DFT results

* Mo at the Σ9 (221)[1-10] symmetric tilt grain boundary in fcc Rh, one solute atom per 0.87 nm²: r2SCAN (remark: not checked against measurements; the host has moments that may be an artifact) segregation energy to the free surface, referenced to a substitutional solute in bulk Rh, most favourable site on either fracture surface (negative favours segregation) -0.36 eV